First-principles data

r2SCAN predicts that Pt5Ni7 [C2/m, no. 12] has a magnetic moment per atom of 0.65 μB per atom.

r2SCAN+U predicts that NiFe2Ti3(PO4)6 [P1] has a magnetic moment per atom of 0.17 μB per atom.

r2SCAN gives Ni3CaAs2 [C2/m, no. 12] a magnetic moment per atom of 0.00 μB per atom.

r2SCAN+rVV10 predicts that CsTl2U3Se8 [Cm] has a magnetic moment per atom of 0.36 μB per atom.

r2SCAN gives Zn5HfSc2 [I4/mmm, no. 139] a magnetic moment per atom of 0.07 μB per atom.

r2SCAN predicts that NaBaCuF6 [P312] has a magnetic moment per atom of 0.00 μB per atom.

r2SCAN+U gives Mn3ZnO6 [P2_1/c, no. 14] a magnetic moment per atom of 0.00 μB per atom.

r2SCAN+U+rVV10 predicts that VSn2BaCl8 [P-1, no. 2] has a magnetic moment per atom of 0.00 μB per atom.